At the DD-PBE0 level, F on O's site in amorphous InGaZnO4 (cooled at 270 K/ps) (at an O site originally bonded to Ga at 1.89 Å, Zn at 2.04 Å, Zn at 2.04 Å, Zn at 2.10 Å, Fermi level at the conduction band minimum, against ½F2 and ½O2) (remark: a learned potential made the glass; not checked against measurements; one site in one model; may include the glass's own relaxation; includes a lasting rearrangement of the glass) shows a formation energy in charge state -1 of -0.25 eV.
At the rev-vdW-DF2 level, NH2 adsorbed on Mo(110) precovered with 7.1 CO per nm² (1.12 nm² cell) (remark: this method missed its lab check on clean surfaces) shows an E_f (vs. NH3(g), H2(g)) of -1.23 eV and an adsorption energy difference from the bare surface (positive if weaker) of 0.01 eV.
At the r2SCAN+rVV10//rev-vdW-DF2 level, NH2 adsorbed on Ru(0001) already carrying 9.8 NH adsorbates per square nanometre (1.02 nm² surface supercell) (remark: the same calculation in rev-vdW-DF2 missed its lab check on clean surfaces; the layer rearranges into a higher form than its reference, and a lower one may exist) shows an E_f (vs. NH3(g), H2(g)) of -0.07 eV and an adsorption energy difference from the bare surface (positive if weaker) of 0.74 eV.
At the optB88-vdW//rev-vdW-DF2 level, Al adatom on Rh(111) precovered with 9.9 AlCl per nm² (1.01 nm² surface supercell) (remark: the same calculation in rev-vdW-DF2 missed its lab check on clean surfaces; the layer rearranges into a higher form than its reference, and a lower one may exist) shows a ΔEf (reference: Al(s)) of -0.56 eV and an adsorption energy difference from the bare surface (positive if weaker) of 0.62 eV.
According to rev-vdW-DF2, Ir(CH2CHCHCH2) adsorbed on Ir(111) (remark: this method missed its lab check) has a ΔEf (vs. Ir(s), CH4(g), H2(g)) of 3.75 eV.